Simulation summary

## Heusler AlNbCo2 (space group #225), double counting: fixed, kelvin: 600
r2SCAN+DMFT at 600 K with a fixed double counting, paramagnetic results
DMFT bandgap Eg in the PM phase: 0.0 eV

## Mn3AlB4 (space group Pmmm), double counting: fixed, kelvin: 600
r2SCAN+DMFT at 600 K with a fixed double counting, paramagnetic results
DMFT bandgap Eg in the PM phase: 0.0 eV

## MnFeSb (space group F-43m), double counting: fixed, kelvin: 600
r2SCAN+DMFT at 600 K with a fixed double counting, paramagnetic results
DMFT bandgap Eg in the PM phase: 0.0 eV
largest screened local moment along one axis from paramagnetic DMFT: 3.36 μB
largest DMFT instantaneous on-site magnetic moment (z component): 3.59 μB

## Mn4Fe10Si4Bi5 (space group #65), double counting: fixed, kelvin: 600
r2SCAN+DMFT at 600 K with a fixed double counting, paramagnetic results
DMFT bandgap Eg in the PM phase: 0.0 eV
largest screened local moment along one axis from paramagnetic DMFT: 2.91 μB
largest DMFT instantaneous on-site magnetic moment (z component): 3.23 μB

## YMnB2 (space group Pnma), double counting: fixed, kelvin: 600
r2SCAN+DMFT at 600 K with a fixed double counting, paramagnetic results
DMFT bandgap Eg in the PM phase: 0.0 eV
largest DMFT instantaneous on-site magnetic moment (z component): 2.27 μB

## Fe4NiSb4 (space group I4/m), double counting: fixed, kelvin: 600
r2SCAN+DMFT at 600 K with a fixed double counting, paramagnetic results
DMFT bandgap Eg in the PM phase: 0.0 eV
largest screened local moment along one axis from paramagnetic DMFT: 1.58 μB

## Pt5RuNi6 (space group #47), double counting: fixed, kelvin: 600
r2SCAN+DMFT at 600 K with a fixed double counting, paramagnetic results
DMFT bandgap Eg in the PM phase: 0.0 eV
m*/m_band (DMFT): 1.47

## Ni9Ca2B (space group #191), double counting: fixed, kelvin: 600
PBEsol+DMFT at 600 K with a fixed double counting, paramagnetic results
DMFT bandgap Eg in the PM phase: 0.0 eV
m*/m_band (DMFT): 1.87
Sommerfeld constant per formula unit calculated within DMFT: 70.8 mJ/(mol K²)
largest screened local moment along one axis from paramagnetic DMFT: 0.33 μB
largest DMFT instantaneous on-site magnetic moment (z component): 1.01 μB

## Ru2CdPbO7 (space group #74), double counting: following, kelvin: 900
r2SCAN+DMFT at 900 K, paramagnetic results
DMFT bandgap Eg in the PM phase: 0.0 eV

## fayalite (Fe2SiO4), double counting: following, kelvin: 600
PBEsol+DMFT at 600 K, paramagnetic results
DMFT bandgap Eg in the PM phase: 3.5 eV
largest screened local moment along one axis from paramagnetic DMFT: 3.88 μB
largest DMFT instantaneous on-site magnetic moment (z component): 3.90 μB

## KMo2(PO4)3 (space group C2), double counting: following, kelvin: 1200
PBEsol+DMFT at 1200 K, paramagnetic results
DMFT bandgap Eg in the PM phase: 0.4 eV
largest screened local moment along one axis from paramagnetic DMFT: 1.80 μB
largest DMFT instantaneous on-site magnetic moment (z component): 2.14 μB

## Fe6GeSb3 (space group #176), double counting: fixed, kelvin: 600
r2SCAN+DMFT at 600 K with a fixed double counting, paramagnetic results
DMFT bandgap Eg in the PM phase: 0.0 eV
largest screened local moment along one axis from paramagnetic DMFT: 2.03 μB
largest DMFT instantaneous on-site magnetic moment (z component): 2.45 μB

## ZnFe3 (space group #132), double counting: fixed, kelvin: 600
r2SCAN+DMFT at 600 K with a fixed double counting, paramagnetic results
DMFT bandgap Eg in the PM phase: 0.0 eV

## Pd4Rh2Co3 (space group #8), double counting: fixed, kelvin: 600
r2SCAN+DMFT at 600 K with a fixed double counting, paramagnetic results
DMFT bandgap Eg in the PM phase: 0.0 eV

## YFe4P2 (space group P42/mnm), double counting: fixed, kelvin: 300
r2SCAN+DMFT at 300 K with a fixed double counting, paramagnetic results
DMFT bandgap Eg in the PM phase: 0.0 eV

## Cu2MnN2 (space group R-3m), double counting: following, kelvin: 600
r2SCAN+DMFT at 600 K, paramagnetic results
DMFT bandgap Eg in the PM phase: 0.0 eV
largest DMFT instantaneous on-site magnetic moment (z component): 2.49 μB